formula & space group & case & functional & remark & result & measured \\
\hline
ZrGe2Si3N8 & C2/m & - & MACE-MPA-0 (machine-learned potential) & - & Θ$_{D}$ (elastic) 788.5 K & - \\
Sn2SeTe & R-3m & (11-20) surface, 4.3 Å film & revPBE & - & theoretical minimum direct band gap 1.287 eV & - \\
orthorhombic Pt$_{2}$GeSi & Pmn2$_{1}$, no. 31 & (100) face, film 7.2 angstroms in thickness & DFT-PBEsol & - & mean nearest-neighbour distance 2.408 Å; geometric slab thickness excluding atomic radii 5.780 Å; shortest interatomic contact 2.347 Å & - \\
tetragonal PtAu & P4/mmm, no. 123 & (101) face, film 9.1 angstroms in thickness & PW91 & - & mean density of states in a window of roughly ±0.2 eV centred on E$_{F}$ 0.938 states/eV per atom & - \\
orthorhombic TiIrO$_{4}$ & Cmmm, no. 65 & (100) face, film 12.8 angstroms in thickness & PBEsol+U & doubtful: it includes the strain energy of another functional's geometry & surface formation energy 1.58 J/m² & - \\
δ′-niobium(III) nitride & P6$_{3}$/mmc, no. 194 & (11$\bar{2}$0) face, film 5.9 angstroms in thickness & DFT-PBEsol & - & mean nearest-neighbour distance 2.065 Å; geometric slab thickness excluding atomic radii 4.346 Å; shortest interatomic contact 2.006 Å & - \\
rhombohedral BaTiNi$_{2}$Sb$_{2}$ & R3m, no. 160 & (11$\bar{2}$0) face, film 4.3 angstroms in thickness & DFT-PBEsol & - & E$_{vac}$ − E$_{CBM}$ 3.17 eV & - \\
tetragonal WO3 & P4/ncc & (100) surface, 8.0 Å film & DFT-PBE & - & mean nearest-neighbour distance 1.790 Å; geometric slab thickness excluding atomic radii 8.044 Å; shortest interatomic contact 1.721 Å & - \\
monoclinic hafnium titanate & P2$_{1}$/m, no. 11 & neutral F interstitial defect (F$_{\mathrm{i}}$), 24-atom supercell, referenced to the pure elements & SevenNet-l3i5 (machine-learned potential) & - & E$_{f}$ -1.56 eV & - \\
ordered Hf$_3$TaTe$_{0.5}$S$_{0.5}$Se$_7$ & - & freestanding sheet & revPBE & - & WF 4.83 eV & - \\
trigonal lithium gallium disulfide & P3m1, no. 156 & (11$\bar{2}$0) face, film 7.6 angstroms in thickness & DFT (LDA) & doubtful: it includes the strain energy of another functional's geometry & surface formation energy 0.44 J/m² & - \\
alpha-elemental chromium & - & - & r2SCAN+rVV10 & - & mean density of states in a window of roughly ±0.2 eV centred on E$_{F}$ 0.617 states/eV per atom; average v$_{F}$ 5.673 10⁵ m/s & - \\
CuGaSSe & Cc & neutral Se vacancy, under +0.75% of biaxial strain in the (001) plane ({001} on the underlying tetragonal axes), 32-atom cell & WC & - & theoretical maximum gap around the Fermi energy 0.567 eV; theoretical energy gap between occupied and unoccupied states 0.567 eV & undoped CuGaSSe (I-42d): optical gap 1.92 eV (temperature not clearly stated, probably 77 K, absorption) \\
α-dibismuth triselenide & - & free-standing 2D crystal, 3-layer & rev-vdW-DF2 & - & ionisation energy 5.75 eV & - \\
orthorhombic Mg$_{2}$CdZnO$_{4}$ & Amm2, no. 38 & (010) face, film 16.0 angstroms in thickness & PBE+D3 & doubtful: it includes the strain energy of another functional's geometry & surface formation energy 1.10 J/m² & - \\
TaSi4C5 & P3m1 & neutral C-on-Si antisite (site 3 of 4), 40-atom cell & MS2 & - & mean density of states in a window of roughly ±0.4 eV centred on E$_{F}$ 0.175 states/eV per atom & - \\
Zn$_{4}$Pb$_{3}$GeO$_{8}$ & - & free-standing 2D crystal & DFT-PBE & doubtful & E$_{vac}$ − E$_{CBM}$ 2.35 eV & - \\
CdI2-type hafnium(IV) sulfide & - & free-standing 2D crystal, 4-layer & DFT (LDA) & - & E$_{vac}$ − E$_{CBM}$ 5.45 eV & - \\
hexagonal close-packed titanium & - & neutral O interstitial defect (O$_{\mathrm{i}}$), 36-atom supercell, referenced to the pure elements & MACE-MPA-0 (machine-learned potential) & - & E$_{f}$ -5.76 eV & - \\
rocksalt potassium iodide & - & - & MACE-MPA-0 (machine-learned potential) & - & E$_{f}$ -1.62 eV atom⁻¹ & formation enthalpy -78.3 kcal/mol (NaCl type, 298 K) \\
trigonal lithium aluminum disulfide & P3m1, no. 156 & - & DFT-PBEsol & - & atomic volume 19.7 Å³/atom & - \\
zincblende SiSn & - & (110) face, H-passivated thin film, t = 6.4 Å & DFT-PBEsol & - & E$_{vac}$ − E$_{CBM}$ 3.27 eV & - \\
monoclinic TiSi$_{2}$O$_{6}$ & C2, no. 5 & P-on-O substitution (P$_{\mathrm{O}}$) (site 3 of 3), 1 of 24 replaced & DFT (r2SCAN) & doubtful: it includes the strain energy of another functional's geometry & substitutional energy 6.21 eV & - \\
MgZnO2 & R-3m & (11-20) surface, 4.6 Å film & PBE+D3(BJ) & doubtful: it includes the strain energy of another functional's geometry & surface formation energy 2.25 J/m² & - \\